Calculated properties

Q: What does SCAN+rVV10 give for ZrS3 [P2_1/m] (+6.75% shear strain between [001] and [010])?
A: The electron effective mass m* is 0.74 mₑ.

Q: What does r2SCAN+D4 give for C5H8N4O4 [Cc] (at 4 GPa)?
A: The electron effective mass m* is 3.31 mₑ.

Q: What does LAK give for NbFeBa2O6 [Fm-3m] (remark: doubtful)?
A: The electron effective mass m* is 0.75 mₑ.

Task: estimate the DFT-PBEsol result for AgKGe2H6 [Pm].
Answer: electron effective mass m* 0.74 mₑ

Q: What does r2SCAN+D3(BJ) give for GaAlSe3 [Cmc21] (-1% uniaxial strain along [001])?
A: The electron effective mass m* is 0.21 mₑ.

Q: What does DFT-r2SCAN give for ordered Zr0.5Ti0.5O2 [P2/c] (-3% biaxial strain in the (010) plane)?
A: The electron effective mass m* is 2.17 mₑ.

Task: estimate the PBEsol+D3(BJ) result for SrNa2Se2 [P-3m1] (-1% biaxial strain in the (11-20) plane).
Answer: electron effective mass m* 0.22 mₑ

Q: What does DFT-PBEsol give for LaKO2 [P6_3/mmc]?
A: The electron effective mass m* is 0.96 mₑ.

Q: What does rev-vdW-DF2 give for Mo2ZrO8 [P-3m1] (at 3 GPa)?
A: The electron effective mass m* is 0.86 mₑ.

Q: What does r2SCAN+rVV10 give for RhSi4O10 [P4/ncc] (remark: doubtful)?
A: The electron effective mass m* is 4.17 mₑ.

Task: estimate the r2SCAN+D3(BJ) result for C14H4O12 [P-1] (remark: doubtful).
Answer: electron effective mass m* 4.70 mₑ

Q: What does r2SCAN+D3(BJ) give for C3Cl3N3 [C2/c] (at 8 GPa)?
A: The electron effective mass m* is 2.65 mₑ.

Task: estimate the DFT-PBEsol result for Al8N2AsP3Sb2 [C2] (remark: doubtful).
Answer: electron effective mass m* 0.29 mₑ

Q: What does DFT-PBEsol give for Na3PSe4 [Pmn2_1]?
A: The electron effective mass m* is 0.38 mₑ.

Task: estimate the DFT-r2SCAN result for In2Zn5S8 [I-4m2] (-1.6% uniaxial strain along [110]).
Answer: electron effective mass m* 0.20 mₑ

Q: What does r2SCAN+D3(BJ) give for CO2 [R-3c] (at 1 GPa)?
A: The electron effective mass m* is 0.71 mₑ.

Task: estimate the DFT-r2SCAN result for TiGeO4 [I-4] (-0.75% biaxial strain in the (001) plane).
Answer: electron effective mass m* 1.88 mₑ

Q: What does vdW-DF-cx give for In2YRbI6 [R3] (remark: doubtful)?
A: The electron effective mass m* is 1.86 mₑ.

Task: estimate the WC result for a two-dimensional (2D) nanosheet of Ga2InTeSe2 (+3% uniaxial strain in its plane, at right angles to a shortest lattice vector).
Answer: electron effective mass m* 0.15 mₑ

Q: What does DFT-HSE06 give for GaSrSiH [P3m1] (-2.4% biaxial strain in the (10-10) plane)?
A: The electron effective mass m* is 0.28 mₑ.

Task: estimate the DFT-r2SCAN result for In2YKCl6 [R3] (+3% shear strain between [1-100] and [0001]) (remark: doubtful).
Answer: electron effective mass m* 0.99 mₑ

Task: estimate the LDA+SOC result for PdRb2H6 [Fm-3m] (-1% biaxial strain in the (001) plane) (remark: doubtful).
Answer: electron effective mass m* 0.67 mₑ

Q: What does DFT-PBEsol give for V2Mn2O7 [C2/c] (remark: doubtful)?
A: The electron effective mass m* is 1.53 mₑ.

Q: What does HSE06+D3 give for CS2 [P4_2/mnm]?
A: The electron effective mass m* is 1.54 mₑ.

Q: What does DFT-PBEsol give for Na2ZnSiSe4 [I-42m]?
A: The electron effective mass m* is 0.19 mₑ.

Q: What does mBJ give for ordered Al0.8Ga0.2N [I-4]?
A: The electron effective mass m* is 0.32 mₑ.

Task: estimate the HSE06+D3 result for C3H7NO2 [P-1] (remark: doubtful: two programs disagree under rVV10).
Answer: electron effective mass m* 1.69 mₑ

Task: estimate the DFT-r2SCAN result for GaAl4BP6 [Cm] (+3% uniaxial strain along [010], other dimensions held).
Answer: electron effective mass m* 0.37 mₑ

Q: What does r2SCAN+rVV10 give for C4H6Cl10Si4 [P-1] (at 4 GPa)?
A: The electron effective mass m* is 1.33 mₑ.

Q: What does DFT-r2SCAN give for HBr phase III (+2.4% biaxial strain in the (001) plane, other dimensions held)?
A: The electron effective mass m* is 0.39 mₑ.

Task: estimate the DFT-HSE06 result for Li4SnSiS6 [Cm] (remark: doubtful).
Answer: electron effective mass m* 0.41 mₑ

Q: What does DFT (LDA) give for C2Br3N [P2_1/c] (at 1.5 GPa)?
A: The electron effective mass m* is 2.69 mₑ.